First-principles data

C10H6Te2 [P-1, no. 2], -1.2% biaxial strain in the (001) plane; HSE06+D3; largest H–ligand distance in the first coordination shell: 1.084 Å
C5H7N11O6 [P-1, no. 2], at 3 GPa; rVV10; largest H–ligand distance in the first coordination shell: 1.079 Å; volumetric strain: -10.54 %
C8H10N2O6 [P1], -2.4% uniaxial strain along [100]; r2SCAN+D3(BJ); largest H–ligand distance in the first coordination shell: 1.097 Å; ⟨ε_⊥⟩: 0.972 %
C26H10F2N4S2 [P-1, no. 2], at 1 GPa; HSE06+D3; largest H–ligand distance in the first coordination shell: 1.083 Å; volumetric strain: -6.817 %
C4H20Cl6Ir2O6 [P-1, no. 2], +0.8% biaxial strain in the (001) plane; r2SCAN+D3(BJ); largest H–ligand distance in the first coordination shell: 1.090 Å; strain along the (001) plane normal: -0.822 %
C4H6I2N2Zn [Cmcm, no. 63], at 1 GPa; r2SCAN+D3(BJ); largest H–ligand distance in the first coordination shell: 1.090 Å; volumetric strain: -8.330 %
C8H16N2O8S2 [P-1, no. 2]; HSE06+D3; largest H–ligand distance in the first coordination shell: 1.339 Å
C22H12N2O2S [P-1, no. 2]; rVV10; largest H–ligand distance in the first coordination shell: 1.092 Å
C18H10Cl2O2S2 [P-1, no. 2], -1.2% uniaxial strain along [100]; r2SCAN+D3(BJ); largest H–ligand distance in the first coordination shell: 1.091 Å
C4H7BrINS2 [Cc, no. 9], at 12 GPa; r2SCAN+D3(BJ); largest H–ligand distance in the first coordination shell: 1.091 Å; volumetric strain: -27.48 %
C30H12O4 [P-1], at 8 GPa; HSE06+D3; largest H–ligand distance in the first coordination shell: 1.079 Å; volumetric strain: -21.93 %
C8H18N2O4 [C2/m, no. 12], at 3 GPa; r2SCAN+D3(BJ); largest H–ligand distance in the first coordination shell: 1.090 Å; volumetric strain: -12.33 %
C7H3ClN2O2 [P-1, no. 2], at 3 GPa; r2SCAN+D3(BJ); largest H–ligand distance in the first coordination shell: 1.081 Å; volumetric strain: -14.07 %
C14H14N4O6 [P-1, no. 2], at 1.5 GPa; r2SCAN+D3(BJ); largest H–ligand distance in the first coordination shell: 1.107 Å; volumetric strain: -6.419 %
C8H6N2O2Te4 [P-1, no. 2], -1% biaxial strain in the (010) plane; r2SCAN+D3(BJ); largest H–ligand distance in the first coordination shell: 1.091 Å
H6InGaN2F6 [Cm], +1% biaxial strain in the (001) plane; r²SCAN; largest H–ligand distance in the first coordination shell: 1.028 Å; strain along the (001) plane normal: -0.835 %
C20H20S2 [P-1, no. 2]; r2SCAN+D3(BJ); largest H–ligand distance in the first coordination shell: 1.095 Å
C4H4GaI3N2 [P-1], -0.8% biaxial strain in the (001) plane; r2SCAN+D3(BJ); largest H–ligand distance in the first coordination shell: 1.083 Å; strain along the (001) plane normal: 0.745 %
C34H26 [P-1, no. 2], at 1 GPa; rVV10; largest H–ligand distance in the first coordination shell: 1.093 Å; volumetric strain: -6.345 %
C31H19N3 [Cc], at 3 GPa; rVV10; largest H–ligand distance in the first coordination shell: 1.091 Å; volumetric strain: -13.15 %
CH4N2Se [P21212, no. 18], at 2 GPa; HSE06+D3; largest H–ligand distance in the first coordination shell: 1.018 Å; volumetric strain: -13.18 %
C14H4S12 [P-1, no. 2], +1.2% biaxial strain in the (010) plane; r2SCAN+D3(BJ); largest H–ligand distance in the first coordination shell: 1.084 Å; strain along the (010) plane normal: -0.661 %
GeH3Cl [Cmc21], -1% biaxial strain in the (001) plane; HSE06+D3; largest H–ligand distance in the first coordination shell: 1.515 Å; strain along the (001) plane normal: 0.622 %
C6H8N10O10 [P-1, no. 2], +0.5% biaxial strain in the (001) plane; HSE06+D3; largest H–ligand distance in the first coordination shell: 1.028 Å; strain along the (001) plane normal: -0.896 %